* monoclinic TaMo3S6Se2 [Pm], N on the S site (N_{S}) (site 2 of 6), substitution level 1/12: PET-OMat-S (machine-learned potential) (remark: doubtful: it includes the strain energy of another functional's geometry) energy of substitution 0.9 eV
* CdZnSe2 [R3m], (11-20) surface, 4.1 Å film: GGA-PBEsol ionization potential (IP) 5.8 eV